First-principles data

In₂GaAlSb₄ (space group Cm, no. 8) by PBE -> E_f -0.14 eV/atom